Computed values

Measurements on unstrained ZnSnSb2 (chalcopyrite, I-42d) find a band gap of 0.4 eV. At the HISS level, ZnSnSb₂ (zinc tin antimonide) in No. 122 (under uniaxial strain of -1.5% in the [100] direction) shows a calculated band gap of 0.85 eV.

Measurements on unstrained Bi2Te3 (R-3m) find a smallest direct gap of 0.18 eV. At the GLLB-SC level, Bi₂Te₃ (bismuth telluride) in No. 164 (biaxial ε_∥ = -2%, (0001) plane) shows a calculated E_g (direct) of 1.415 eV.